First-principles data

Task: estimate the PET-OMat-S (machine-learned potential) result for Hg2Zn3S4Se [R3m, No. 160].
Answer: stiffness matrix element C44 20.84 GPa, Poisson's ratio νH in the Hill approximation 0.322, polycrystalline longitudinal sound velocity 3.889 km/s, transverse wave speed cT in a polycrystalline solid 1.991 km/s and Debye temperature (elastic) 232.1 K

Q: What does MACE-MPA-0 (machine-learned potential) give for Ba2ScNaO4 [P4/mmm, No. 123]?
A: The stiffness matrix element C44 is 10.08 GPa and the Poisson's ratio νH in the Hill approximation is 0.325.

Task: estimate the PET-OMat-S (machine-learned potential) result for MgAg2Zn3 [P6/mmm, No. 191].
Answer: stiffness matrix element C44 29.18 GPa, Poisson's ratio νH in the Hill approximation 0.304, polycrystalline longitudinal sound velocity 4.171 km/s, transverse wave speed cT in a polycrystalline solid 2.215 km/s and Debye temperature (elastic) 282.9 K

Task: estimate the PET-OMat-S (machine-learned potential) result for BeOsGe [I4mm, No. 107].
Answer: stiffness matrix element C44 166.0 GPa, Poisson's ratio νH in the Hill approximation 0.227, polycrystalline longitudinal sound velocity 5.694 km/s, transverse wave speed cT in a polycrystalline solid 3.382 km/s and Debye temperature (elastic) 482.6 K

Task: estimate the PET-OMat-S+D3(BJ) (machine-learned potential) result for KN3 [R-3m].
Answer: stiffness matrix element C44 0.68 GPa, Poisson's ratio νH in the Hill approximation 0.428, polycrystalline longitudinal sound velocity 3.685 km/s, transverse wave speed cT in a polycrystalline solid 1.309 km/s and Debye temperature (elastic) 162.3 K

Task: estimate the SevenNet-l3i5 (machine-learned potential) result for MgAl2GeO6 [R3].
Answer: stiffness matrix element C44 104.8 GPa, Poisson's ratio νH in the Hill approximation 0.255, polycrystalline longitudinal sound velocity 8.916 km/s, transverse wave speed cT in a polycrystalline solid 5.111 km/s and Debye temperature (elastic) 802.8 K

Task: estimate the GFN1-xTB (tight binding) result for In3P2As [P-3m1, No. 164].
Answer: stiffness matrix element C44 92.42 GPa, Poisson's ratio νH in the Hill approximation 0.302, polycrystalline longitudinal sound velocity 4.801 km/s, transverse wave speed cT in a polycrystalline solid 2.554 km/s and Debye temperature (elastic) 314.3 K

Task: estimate the PET-OMAD-S (machine-learned potential) result for CsNaSe [P-6m2, No. 187].
Answer: stiffness matrix element C44 6.89 GPa, Poisson's ratio νH in the Hill approximation 0.259, polycrystalline longitudinal sound velocity 2.912 km/s, transverse wave speed cT in a polycrystalline solid 1.661 km/s and Debye temperature (elastic) 168.4 K

Task: estimate the PBEsol result for Pb2AlNbO6 [Fm-3m, No. 225].
Answer: stiffness matrix element C44 107.5 GPa, Poisson's ratio νH in the Hill approximation 0.281, polycrystalline longitudinal sound velocity 5.970 km/s, transverse wave speed cT in a polycrystalline solid 3.297 km/s and Debye temperature (elastic) 478.1 K

Q: What does HSE12s give for MgRhCuGa [F-43m, No. 216]?
A: The stiffness matrix element C44 is 76.92 GPa and the Poisson's ratio νH in the Hill approximation is 0.364.

Task: estimate the PET-OMAD-S (machine-learned potential) result for PdCo3Si4 [R3].
Answer: stiffness matrix element C44 84.78 GPa, Poisson's ratio νH in the Hill approximation 0.316, polycrystalline longitudinal sound velocity 6.793 km/s, transverse wave speed cT in a polycrystalline solid 3.525 km/s and Debye temperature (elastic) 522.9 K

Task: estimate the SevenNet-l3i5 (machine-learned potential) result for Mg3ZnTi2O8 [R-3m, No. 166].
Answer: stiffness matrix element C44 57.16 GPa, Poisson's ratio νH in the Hill approximation 0.314, polycrystalline longitudinal sound velocity 7.695 km/s, transverse wave speed cT in a polycrystalline solid 4.004 km/s and Debye temperature (elastic) 601.5 K

Q: What does PET-OMAD-S (machine-learned potential) give for Sn2BO3Br [P321, No. 150]?
A: The stiffness matrix element C44 is 16.24 GPa, the Poisson's ratio νH in the Hill approximation is 0.303, the polycrystalline longitudinal sound velocity is 3.548 km/s, the transverse wave speed cT in a polycrystalline solid is 1.885 km/s and the Debye temperature (elastic) is 235.2 K.

Q: What does PET-OMAD-S (machine-learned potential) give for SnSi6C7 [I-4m2, No. 119]?
A: The stiffness matrix element C44 is 183.9 GPa, the Poisson's ratio νH in the Hill approximation is 0.196, the Vickers hardness HV from an empirical formula is 23.07 GPa, the polycrystalline longitudinal sound velocity is 10.07 km/s, the transverse wave speed cT in a polycrystalline solid is 6.190 km/s and the Debye temperature (elastic) is 913.2 K.

Q: What does BEEF-vdW give for Ba2ZrPdO6 [Fm-3m, No. 225]?
A: The stiffness matrix element C44 is 79.36 GPa, the Poisson's ratio νH in the Hill approximation is 0.244, the polycrystalline longitudinal sound velocity is 6.200 km/s, the transverse wave speed cT in a polycrystalline solid is 3.610 km/s and the Debye temperature (elastic) is 492.0 K.

Task: estimate the MACE-MPA-0 (machine-learned potential) result for Ta3MoGe2C2 [P3m1, No. 156].
Answer: stiffness matrix element C44 126.8 GPa, Poisson's ratio νH in the Hill approximation 0.299, polycrystalline longitudinal sound velocity 5.319 km/s, transverse wave speed cT in a polycrystalline solid 2.849 km/s and Debye temperature (elastic) 394.6 K